Computed values

GeTaY in P4/nmm, (100)-oriented surface, 6.0 Å thick film / vdW-DF3-opt1 / WF 3.90 eV
RuSiTi in Pnma, (010)-oriented surface, 3.9 Å thick film / r²SCAN / WF 4.34 eV
Y2Rh2Zn in C2/c, (010) surface, 8.0 Å film / SG4 / WF 3.29 eV
Hf5Sb2Sn in I4/mcm, (101)-oriented surface, 12.5 Å thick film / r2SCAN+SOC / WF 3.92 eV
HfPt2Si2 in I4/mmm, (100) surface, 5.9 Å film / r²SCAN / WF 4.77 eV
Ga4Ir2Sc in R-3m, (0001)-oriented surface, 20.7 Å thick film / r²SCAN / WF 4.21 eV
SbSc5Se5 in C2/m, (100)-oriented surface, 11.5 Å thick film / DFT-LDA / WF 4.08 eV
CuInMgTi, slab cut parallel to the (110) plane, about 11 Å thick, with gallium in place of the outermost indium / r²SCAN (remark: doubtful) / WF 3.92 eV
Y2RhNiAl, (100) film, about 8 Å thick (on the ordered crystal's own axes) / GGA-PBEsol / WF 3.57 eV
Ca2Ga6Zn in C2/m, (110)-oriented surface, 10.1 Å thick film / r2SCAN+D3(BJ) (remark: doubtful: the cells may differ in a second way, such as a distortion that only some of them made, so their differences needn't come from the stated change) / WF 3.23 eV
Nb3Br8, sheet / r2SCAN+SOC (remark: doubtful) / WF 4.51 eV
AlIrRhZn in F-43m, (110)-oriented surface, 4.2 Å thick film / HSE / WF 4.79 eV
MoNb, slab cut parallel to the (110) plane, about 9 Å thick, with tantalum in place of the outermost niobium / BEEF-vdW / WF 4.75 eV
BaMo3Te3 in P63/m, (0001)-oriented surface, 9.1 Å thick film / GGA-PBEsol / WF 3.47 eV
C4Ta2WZr in I-4m2, (100)-oriented surface, 11.2 Å thick film / GGA-PBEsol / WF 3.55 eV
PdRh, slab cut parallel to the (0001) plane, ~9 Å thick ({0001} of the parent hexagonal lattice), outermost Pd replaced by Li / rVV10 / WF 3.66 eV
CoNiCuAl2 in P3m1, (11-20) surface, 5.9 Å film / vdW-DF2 / WF 4.49 eV
As2CuLu in P4/nmm, (100)-oriented surface, 5.7 Å thick film / vdW-DF (remark: doubtful) / WF 4.46 eV
Bi5Sn2Sr4 in P2/m, (001)-oriented surface, 9.9 Å thick film / HSE / WF 3.68 eV
CuGaGe in F-43m, (110)-oriented surface, 4.1 Å thick film / r2SCAN+SOC / WF 4.53 eV
Ir3Se2Te4 in C2/m, (110)-oriented surface, 7.7 Å thick film / N12 / WF 4.68 eV
NbNi8, slab cut parallel to the (100) plane, roughly 11 Å in thickness, corresponding to a {110} face of the cubic parent / GGA-PBEsol / WF 4.86 eV
CoSiY in P4/nmm, (100)-oriented surface, 3.9 Å thick film / GGA-PBEsol / WF 3.33 eV
CuHf2In in I4/mmm, (100)-oriented surface, 11.0 Å thick film / r²SCAN / WF 4.09 eV